Computed values

SiO2 on Si0.75Ge0.25(001) with the in-plane lattice parameter of the Si0.75Ge0.25 fixed to that of Si, Si dangling bond (backed by two Si and one Ge, a model of the Pb1 centre) near the interface, 1.0 Å into the Si0.75Ge0.25 from interface 1, total charge -1, reaction: Si-H → H in one of that atom's back bonds by DFT (r2SCAN) (remark: one path at one site in one model; a carrier stays in the bands, so the reacting atoms have another charge; only H's modes are counted, with one too many at the saddle; the same calculation in HSE06 missed its lab check) -> forward-barrier shift from zero-point motion with hydrogen -0.018 eV, ZPE(TS) − ZPE(initial state), D isotope -0.013 eV, zero-point vibrational energy correction to the reverse activation barrier, ordinary hydrogen (¹H) -0.008 eV, ΔE_ZPE,rev (D) -0.006 eV, ΔE_ZPE (reaction, H) -0.010 eV, change in reaction energy due to zero-point energy, deuterated -0.007 eV
near-interface Si dangling bond backed by three O, SiO2 on Si(001), 3.1 Å into the amorphous SiO2 from interface 1, total charge 0, reaction: Si• + NH3 → Si-NH2 + H by DFT (r2SCAN) (remark: one path at one site in one model; the bonds that change differ from those named; the products have a lower arrangement; only H's modes are counted; not checked against measurements) -> forward-barrier shift from zero-point motion with hydrogen -0.291 eV, ZPE(TS) − ZPE(initial state), D isotope -0.206 eV, zero-point vibrational energy correction to the reverse activation barrier, ordinary hydrogen (¹H) 0.013 eV, ΔE_ZPE,rev (D) 0.009 eV, ΔE_ZPE (reaction, H) -0.303 eV, change in reaction energy due to zero-point energy, deuterated -0.214 eV
Si dangling bond back-bonded to two Si and one O near the Al2O3/Si(001) interface, 0.6 Å into the Si from interface 2, the lower (001) face of Si against Al2O3, total charge 0, reaction: Si• + HF → Si-F + H by DFT (r2SCAN) (remark: one path at one site in one model; the released atom ends up bonded, not free; an end point may not be fully relaxed; more than one step, with one saddle converged; the path dips below its start; only H's modes are counted; not checked against measurements) -> forward-barrier shift from zero-point motion with hydrogen -0.239 eV, ZPE(TS) − ZPE(initial state), D isotope -0.169 eV, zero-point vibrational energy correction to the reverse activation barrier, ordinary hydrogen (¹H) -0.112 eV, ΔE_ZPE,rev (D) -0.080 eV, ΔE_ZPE (reaction, H) -0.126 eV, change in reaction energy due to zero-point energy, deuterated -0.089 eV
O(Hf)2 dangling-bond defect near the a-HfO2/ML-MoS2 interface, 1.2 Å into the amorphous HfO2 from interface 1, total charge 0, reaction: O-H + H′2 → O-H′ + HH′ by r2SCAN+rVV10 (remark: one path at one site in one model; only H's modes are counted; not checked against measurements) -> forward-barrier shift from zero-point motion with hydrogen -0.089 eV, ZPE(TS) − ZPE(initial state), D isotope -0.063 eV, zero-point vibrational energy correction to the reverse activation barrier, ordinary hydrogen (¹H) -0.088 eV, ΔE_ZPE,rev (D) -0.062 eV, ΔE_ZPE (reaction, H) -0.001 eV, change in reaction energy due to zero-point energy, deuterated -0.001 eV